Simulation summary

We ran r2SCAN meta-GGA on Ru2AsSe in Pmm2, no. 25 and found that its energy of formation is 0.08 eV per atom.
We ran vdW-DF-C09 on ordered InTe0.5Se0.5 in R3m, no. 160 and found that its energy of formation is -0.38 eV per atom.
We ran r²SCAN+rVV10 on NbAg in Cmmm, no. 65 and found that its energy of formation is 0.27 eV per atom.
When hafnium germanate in Cmmm, no. 65 is calculated with SevenNet-0 (machine-learned potential), the energy of formation is -2.56 eV per atom.
We ran PET-OMAD-S (machine-learned potential) on Ti6C5 in C2/m and found that its energy of formation is -0.94 eV per atom.
When WTi2VSi4 in Pmm2, no. 25 is calculated with SevenNet-l3i5 (machine-learned potential) (remark: doubtful: it relaxed to a cell whose proportions differ from the given one's by over 8%), the energy of formation is -0.46 eV per atom.
When NaTaSeS in P-6m2, no. 187 is calculated with DFT-LDA, the energy of formation is -1.18 eV per atom.
When Ga2AlSb3 in P3m1, no. 156 (P3m1 order with 33% unlike pairs) is calculated with PBE+D4 (remark: doubtful: the cell isn't fully relaxed), the energy of formation is -0.09 eV per atom.
We ran DFT (PBEsol) on TiIrSi4 in R-3m, no. 166 and found that its energy of formation is -0.44 eV per atom.
When Pt4HfSi3 in Pm, no. 6 is calculated with WC, the energy of formation is -0.73 eV per atom.
We ran PBE+D3(BJ) on ordered Mg0.5Zn0.5SnO2 in P4/nmm, no. 129 and found that its energy of formation is -1.52 eV per atom.
We ran PET-OMAD-S (machine-learned potential) on Li9Ge4 in P63/mmc and found that its energy of formation is -0.36 eV per atom.
We ran DFT (PBEsol) on ordered Si0.5Ge0.5 in Cm, no. 8 and found that its energy of formation is 0.02 eV per atom.
When Ga2AlP2Sb in Imm2, no. 44 is calculated with PET-MAD-S 1.6 (machine-learned potential), the energy of formation is -0.40 eV per atom.
When ScInTe3 in P3m1, no. 156 is calculated with PBE+D3(BJ), the energy of formation is -0.51 eV per atom.
We ran PET-OMat-S (machine-learned potential) on Al8C3Si3 in C2/m, no. 12 and found that its energy of formation is 0.17 eV per atom.
When InGaAlP3 in P3m1, no. 156 is calculated with optB88-vdW, the energy of formation is -0.42 eV per atom.
We ran DFT (PBEsol) on ScIn2AlO6 in R3 (remark: doubtful: it includes the strain energy of another functional's geometry) and found that its energy of formation is -2.44 eV per atom.
When MgCdZnSe3 in P3m1, no. 156 is calculated with SevenNet-l3i5 (machine-learned potential), the energy of formation is -0.85 eV per atom.
When ordered MoS1.75Se0.25 in Cm, no. 8 is calculated with r²SCAN+rVV10 (remark: doubtful: it includes the strain energy of another functional's geometry), the energy of formation is -1.01 eV per atom.
When HfWSi2 in P4/mmm, no. 123 is calculated with DFT (PBEsol) (remark: doubtful: it includes the strain energy of another functional's geometry), the energy of formation is -0.25 eV per atom.
We ran DFT-LDA on fluorite-type SiO2 in Fm-3m (remark: doubtful: it includes the strain energy of another functional's geometry) and found that its energy of formation is -2.11 eV per atom. In experiments on SiO2 (alpha quartz, P3121), the formation enthalpy is -910.94 kJ/mol.
We ran PBE+D3(BJ) on Al6Se5S in Cm, no. 8 and found that its energy of formation is -0.70 eV per atom.
When MnFe2Co9 in P4/mmm, no. 123 is calculated with PET-OMat-S (machine-learned potential), the energy of formation is 0.03 eV per atom.
When ordered Hf0.5Ti0.5B in P2_1/m, no. 11 is calculated with SCAN (remark: doubtful: it includes the strain energy of another functional's geometry), the energy of formation is -0.78 eV per atom.
When ordered Al0.5In0.5N in R-3m, no. 166 is calculated with MACE-MPA-0 (machine-learned potential), the energy of formation is -0.38 eV per atom.
We ran DFT (PBEsol) on ordered BaHf0.5Zr0.5O3 in P4/mmm, no. 123 and found that its energy of formation is -3.39 eV per atom.
We ran r2SCAN meta-GGA on Sr2ZrTiO6 in I4/m (remark: doubtful: it includes the strain energy of another functional's geometry) and found that its energy of formation is -3.55 eV per atom.
When InCuSn2 in P-6m2 is calculated with DFT (PBEsol), the energy of formation is 0.02 eV per atom.
When 4H-silicon carbide (started as P63mc) is calculated with r²SCAN+rVV10 (remark: doubtful: it includes the strain energy of another functional's geometry), the energy of formation is -0.36 eV per atom. Measurements on it find a formation enthalpy of -66.6 kJ/mol (4H).
We ran DFT-LDA on Mo3NbC3Si in Immm, no. 71 and found that its energy of formation is 0.24 eV per atom.
When SnZnSSe in P-6m2, no. 187 is calculated with optB88-vdW, the energy of formation is -0.42 eV per atom.